First-principles data

methylated amorphous SiO2 (a model of SiOCH), with 2.8 Si-CH3 and 1.4 OH per nm², CF3COOH adsorbed, 1.45 nm² cell by r²SCAN+rVV10 (remark: not checked against measurements; one patch of a glass that a learned potential made; the slab may have a lower form) -> molecular adsorption energy (negative if bound) -0.83 eV
amorphous Si₃N₄ with 4.3×10¹⁴ cm⁻² NH₂ and 4.3×10¹⁴ cm⁻² NH, bis(ethylcyclopentadienyl)ruthenium adsorbed on a full inhibitor layer of dichlorodimethylsilane (bound by SiMe2Cl2 + H* → SiC2H6Cl* + HCl; 2.6 per nm²), 1.16 nm² supercell by ωB97M-V//r²SCAN+rVV10 (remark: not checked against measurements; one patch of a glass that a learned potential made; the slab has a lower form) -> molecular adsorption energy (negative if bound) -0.95 eV
W (110), bare, bis(tert-butylimido)bis(dimethylamido)molybdenum adsorbed on a full inhibitor layer of butylphosphonic acid (bound by BuPO3H2 → PC4H10O3* + ½ H2; 5.4 per nm²), 1.48 nm² supercell by r²SCAN+rVV10 (remark: not checked against measurements; the reference layer relaxed to a lower form) -> molecular adsorption energy (negative if bound) -0.72 eV
Ru (0001), bare, H2O adsorbed on a full inhibitor layer of butylamine (bound by BuNH2 → C4H10N* + ½ H2; 2.5 per nm²), 1.57 nm² supercell by r²SCAN+rVV10 (remark: this method missed its lab check on layers' densities and losses) -> molecular adsorption energy (negative if bound) -0.66 eV
a-Al₂O₃ slab with 7.2 surface OH per nm², bis(cyclopentadienyl)dihydridomolybdenum adsorbed on a full inhibitor layer of acetic acid (bound by AcOH + OH* → C2H3O2* + H2O; 5.4 per nm²), less one molecule per cell,, 1.11 nm² supercell by rev-vdW-DF2//r²SCAN+rVV10 (remark: not checked against measurements; one patch of a glass that a learned potential made; the reference layer relaxed to a lower form; the slab has a lower form) -> molecular adsorption energy (negative if bound) -0.67 eV
clean TiN(100), RuO4 adsorbed on a full inhibitor layer of HCOOH (bound by HCOOH → CHO2* + ½ H2; 5.6 per nm²), less one molecule per cell,, 1.78 nm² supercell by rev-vdW-DF2//r²SCAN+rVV10 (remark: not checked against measurements) -> molecular adsorption energy (negative if bound) -3.78 eV
bare noncrystalline HfO₂, RuO4 adsorbed, 1.19 nm² supercell by r²SCAN+rVV10 (remark: one patch of a glass that a learned potential made) -> molecular adsorption energy (negative if bound) -1.51 eV